DFT results

SbVS4 [No. 187] (spins antiparallel between neighbouring (10-10) planes) was studied in vdW-DF-cx, where its net magnetization equals 0.00 μB per atom. Within DFT-LDA, Mn6GeSi [No. 123] (remark: not the ground state) is found to have a net magnetization of 1.20 μB per atom. Within GGA-PBE, Fe2IrAl [No. 123] is found to have a net magnetization of 1.08 μB per atom. Within PBE+D3(BJ), TaW2ReSe8 [No. 25] (uniaxial strain ε = +1.6% along [001]) is found to have a net magnetization of 0.00 μB per atom.